We ran DFT (r2SCAN) on hexagonal PdSe (palladium monoselenide) (space group P63/mmc) and found that its density of states within about 0.2 eV of the Fermi level is 0.478 states/eV per atom and its mean Fermi velocity is 5.068 10⁵ m/s.